DFT results

[GGA-PBEsol] La2O7Ti2, film, in (110) orientation,, about 12 Å thick (on the ordered crystal's own axes): VBM depth below vacuum = 6.12 eV
[r2SCAN meta-GGA] BeSeTe3Zn3(010) (Cm), 6.2 Å film: VBM depth below vacuum = 5.75 eV
[GGA-PBEsol] Ga4HgSb4Te(11-20) (R3m), 6.5 Å film: VBM depth below vacuum = 4.71 eV
[HSE06 hybrid DFT] AgCd2AlSe4 (I-42m), (100) surface, 12.0 Å film: VBM depth below vacuum = 6.51 eV
[HSE12s] AlGaS3, freestanding sheet: VBM depth below vacuum = 7.53 eV
[HISS] CrCu2Se4, freestanding sheet: VBM depth below vacuum = 5.68 eV
[HSE06 hybrid DFT] AsCaLi(001) (Pnma), 3.9 Å film: VBM depth below vacuum = 3.07 eV
[r²SCAN+rVV10] BF6InSr (P1), freestanding sheet, 2 layers (remark: doubtful): VBM depth below vacuum = 6.96 eV
[GGA-PBEsol] Cd4S3Te(010) (Cm), 10.6 Å film: VBM depth below vacuum = 5.72 eV
[r2SCAN meta-GGA] BiCuSr(11-20) (R3m), 6.9 Å film: VBM depth below vacuum = 3.66 eV
[HISS] AcGaF6 (R-3m), (11-20) surface, 10.7 Å film: VBM depth below vacuum = 11.55 eV
[GGA-PBEsol] CaO2(100) (Pna21), 7.0 Å film: VBM depth below vacuum = 4.39 eV
[r2SCAN meta-GGA] AgInMg2Se4(010) (Cm), 8.5 Å film: VBM depth below vacuum = 5.79 eV
[DFT-LDA] AcHO2(100) (P21/m), 8.7 Å film: VBM depth below vacuum = 4.72 eV
[HSEsol] Ge2Bi2Se5 (Cm), (010) surface, 8.6 Å film: VBM depth below vacuum = 5.04 eV
[HSE06+D3(BJ)] AsSeCl (P63mc), sheet, 1 layer (remark: doubtful): VBM depth below vacuum = 7.34 eV
[r²SCAN+D3(BJ)-ATM] BiCuO3(001) (P21/c), 16.7 Å film: VBM depth below vacuum = 5.58 eV
[HISS] O6S2Sr, substitutional chlorine impurity at the sulfur site in a sheet, 12.5% Cl (remark: doubtful): VBM depth below vacuum = 7.67 eV
[HSE06 hybrid DFT] KAgInCl6 (C2), (100) surface, 13.8 Å film: VBM depth below vacuum = 6.79 eV
[r2SCAN meta-GGA] Hf3ZrS8, sheet: VBM depth below vacuum = 6.75 eV
[GGA-PBEsol] ScInS2 (R-3m), (11-20) surface, 7.4 Å film: VBM depth below vacuum = 4.57 eV
[DFT-LDA] GeSi2Sn(110) (Fmm2), 13.0 Å film, hydrogen-capped: VBM depth below vacuum = 4.33 eV
[r2SCAN meta-GGA] Ba3In2As4 (C2/m), (110) surface, 12.5 Å film: VBM depth below vacuum = 3.73 eV
[DFT-LDA] RbIF (I4/mmm), (101) surface, 8.1 Å film: VBM depth below vacuum = 4.46 eV